DFT results

Within DFT-r2SCAN, the Mg<sub>Si</sub>-C<sub>O</sub> associate in quartz (silicon dioxide) (space group P3<sub>2</sub>21) (remark: C_O–Mg_Si(-3) may not be converged) is found to have a complex binding energy ((C<sub>O</sub>–Mg<sub>Si</sub>)′′′ formed from C<sub>O</sub>′ + Mg<sub>Si</sub>′′, > 0 is attractive) of -1.91 eV.